1. rhombohedral Zn2Si (space group R-3m): HSE06 lowest zone-center optical phonon frequency (negative if imaginary) 19.78 cm⁻¹
2. Sr2Al3Ge (space group Pmm2): r²SCAN V/N 27 A^3/atom
3. orthorhombic TiPt5 (space group Cmmm), in the TiRu5 lattice: PBEsol computed energy band gap 0.0 eV
4. orthorhombic BiGaO3 (space group Pcca), +2.4% [001] uniaxial strain, lateral dimensions fixed: r²SCAN strain energy per atom 2.633 meV/atom, applied uniaxial stress (σ > 0 for tension) 2.485 GPa